SCAN predicts that a 2D sheet of O1 Pb2 S1 has an E_vac − E_VBM of 4.44 eV. PET-OMAD-S (machine-learned potential) gives a sheet of TaNb2Se6 in C2/m (1 layer) (remark: doubtful: it includes the strain energy of another functional's geometry) a formation energy from the elements of -0.82 eV/atom. LAK predicts that the (010) surface of Ge2Sb2Te5 in Cm (9.0 Å film) (remark: doubtful: it includes the strain energy of another functional's geometry) has a γ_surf of 0.17 J m⁻². PET-OMat-S (machine-learned potential) predicts that a neutral As vacancy (site 2 of 4) in GaAl7As4Sb4 in P1 (32-atom cell, from the pure elements) has an E_form of 3.14 eV. PBE+D3(BJ) gives a 2D sheet of Mo1 Re1 Se4 in Cm (1L) a cleavage energy E_cl of 0.59 J m⁻². r²SCAN predicts that N substituting for C (site 8 of 8) in TiSiC2 in Cm (1 in 24) has an a of 5.523 Å, a unit-cell parameter b of 3.189 Å, a length of lattice vector c of 21.26 Å, an average distance from the dopant site to its 4 nearest neighbors of 1.979 Å and a change in cell volume per atom of -0.352 %. PBE+D3(BJ) gives a 2D sheet of m-GaTe (1L) a conduction band minimum below the vacuum level of 3.73 eV. SCAN gives a neutral O vacancy in WO3 in Pm-3m (32-atom cell) a theoretical largest energy gap near the Fermi level of 0.844 eV and a theoretical E_gap (HOMO-LUMO) of 0.000 eV. Experiment gives undoped WO3 (P21/c) a band gap of 2.7 eV.